DFT results

InCu<sub>3</sub>La<sub>2</sub> [No. 69]; r²SCAN; mean La Bader volume 23.9 Å³; mean Cu Bader volume 21.0 Å³; mean In Bader volume 28.5 Å³
HfMnBr<sub>6</sub> [No. 163]; r²SCAN+U+rVV10; mean Mn Bader volume 12.1 Å³; mean Hf Bader volume 12.4 Å³; mean Br Bader volume 35.5 Å³
IrRhMg<sub>4</sub>Si<sub>2</sub> [No. 187]; r²SCAN; mean Mg Bader volume 6.2 Å³; mean Rh Bader volume 33.2 Å³; mean Ir Bader volume 37.0 Å³; mean Si Bader volume 18.9 Å³
Ti2NbAuC [P4/mmm]; r²SCAN; mean Ti Bader volume 10.1 Å³; mean Nb Bader volume 14.2 Å³; mean Au Bader volume 27.7 Å³; mean C Bader volume 12.4 Å³
Fr2TlYF6 [Fm-3m]; r²SCAN; mean Fr Bader volume 41.6 Å³; mean Tl Bader volume 27.7 Å³; mean Y Bader volume 12.1 Å³; mean F Bader volume 17.5 Å³
Ag3Zn3Ga2 [C2/m]; r²SCAN; mean Ag Bader volume 18.1 Å³; mean Zn Bader volume 14.6 Å³; mean Ga Bader volume 16.1 Å³
BiLa<sub>5</sub>Sb<sub>4</sub> [No. 71]; r²SCAN+rVV10; mean La Bader volume 24.6 Å³; mean Bi Bader volume 46.4 Å³; mean Sb Bader volume 45.4 Å³
Rb2AuF4 [P4/mmm]; r²SCAN; mean Rb Bader volume 24.8 Å³; mean Au Bader volume 21.1 Å³; mean F Bader volume 16.3 Å³
Ca3Y2TaN6 [C2/m]; r²SCAN; mean Ca Bader volume 11.9 Å³; mean Y Bader volume 12.7 Å³; mean Ta Bader volume 10.5 Å³; mean N Bader volume 15.8 Å³
Fe<sub>2</sub>Sc<sub>6</sub>Ge [No. 71]; r²SCAN; mean Sc Bader volume 15.0 Å³; mean Fe Bader volume 26.8 Å³; mean Ge Bader volume 36.0 Å³
Au6Ge2Sb [C2/m]; r²SCAN; mean Au Bader volume 21.2 Å³; mean Ge Bader volume 15.8 Å³; mean Sb Bader volume 20.4 Å³
In<sub>3</sub>Rh [No. 136]; r²SCAN; mean Rh Bader volume 19.8 Å³; mean In Bader volume 23.0 Å³
AlGaCa [No. 129]; r²SCAN; mean Ca Bader volume 15.6 Å³; mean Ga Bader volume 35.1 Å³; mean Al Bader volume 15.6 Å³
Pt<sub>6</sub>ZrY<sub>5</sub> [No. 71]; r²SCAN; mean Y Bader volume 14.6 Å³; mean Zr Bader volume 12.9 Å³; mean Pt Bader volume 27.3 Å³
GaFeGe [No. 70]; r²SCAN; mean Fe Bader volume 11.9 Å³; mean Ga Bader volume 14.6 Å³; mean Ge Bader volume 16.5 Å³
Fe<sub>2</sub>Sc<sub>2</sub>GeSiC [No. 8]; r²SCAN; mean Sc Bader volume 10.7 Å³; mean Fe Bader volume 12.4 Å³; mean Ge Bader volume 21.3 Å³; mean Si Bader volume 19.6 Å³; mean C Bader volume 13.5 Å³